Computed values

[r²SCAN] diamond-cubic Ge in Fd-3m, interstitial Fe, charge +1, 3 unpaired electrons (remark: rough, as its electronic state depends on the k-points): nearest-neighbor Fe–Ge distance (2 Ge atoms) = 2.52 Å, Fe–Ge distance (3rd nearest Ge atom) = 2.53 Å, separation between iron and its 4th closest neighboring germanium atom = 2.55 Å, Fe–Ge distance (5th to 6th nearest Ge atoms) = 2.80 Å, separation between iron and its 7th closest neighboring germanium atom = 2.81 Å, Fe–Ge distance (8th to 9th nearest Ge atoms) = 2.94 Å